{"compound": "Ti2Pd2AlSb", "space_group": "I-42d, No. 122", "system": "substitutional Ag on the Pd site (Ag_Pd), 1 in every 8 substituted", "method": "PBEsol", "calculated widest DOS gap near the Fermi level EF [eV]": 0.549, "calculated energy separation between the highest filled and lowest empty states [eV]": 0.000}
{"compound": "PtPdV6Ge4", "space_group": "Pm, No. 6", "method": "r2SCAN", "heat of formation [eV atom⁻¹]": -0.29}
{"compound": "La2Au4InGa3", "space_group": "P-4m2", "system": "neutral Au vacancy (site 3 of 3), 30-atom cell", "method": "r2SCAN", "avg. 1NN radial relaxation around the defect (+ outward, − inward) [Å]": -0.208, "largest displacement of a host atom [Å]": 0.482}
{"compound": "Mg2Pd4In3", "space_group": "P-3m1, No. 164", "method": "HSE03", "density of states within about 0.4 eV of the Fermi energy [states/eV per atom]": 0.320}
{"compound": "delafossite PdCoO2", "space_group": "R-3m, No. 166", "system": "substitutional Re on the Co site (Re_Co), 1 in every 7 substituted", "method": "HSE06", "remark": "doubtful", "substitutional energy [eV]": 1.68}
{"compound": "La3CeCu2O8", "space_group": "Amm2", "method": "MACE-MPA-0 (machine-learned potential)", "transverse wave speed cT in a polycrystalline solid [km s⁻¹]": 2.838, "θD from elastic constants [K]": 391.0}
{"compound": "CsC2N2I3", "space_group": "Pmmn, No. 59", "system": "substitutional O on the N site (O_N), 1 in every 8 substituted", "method": "r2SCAN", "net spin magnetization integrated over the cell [μ_B]": 1, "largest local spin magnetic moment μ_spin [μ_B]": 0.433}
{"compound": "Cd6SSe5", "space_group": "Cmmm", "system": "(100) surface, 8.4 Å film", "method": "r2SCAN", "surface energy σ [J m⁻²]": 0.36}
{"compound": "Ba2Sr2Ca3", "space_group": "R-3m, No. 166", "system": "substitutional Hf on the Ca site (Hf_Ca) (next to 3 Ba, 1 Ca and 4 Sr), 1 in every 12 substituted", "method": "optB88-vdW", "density of states within about 0.4 eV of the Fermi energy [states/eV per atom]": 1.424}
{"compound": "Ti6Sn2O", "space_group": "Fm-3m, No. 225", "system": "neutral Ti interstitial (Ti_i), 36 atoms/cell", "method": "PBEsol", "density of states within about 0.4 eV of the Fermi energy [states/eV per atom]": 1.014}
{"compound": "SrMgIn3", "space_group": "I-4m2, No. 119", "method": "PBEsol", "density of states within about 0.2 eV of the Fermi energy [states/eV per atom]": 0.266}
{"compound": "Hf2NiZnN", "space_group": "P4/nmm, No. 129", "system": "(101) slab, 13.0 Å thick film", "method": "r2SCAN", "electron work function [eV]": 4.21}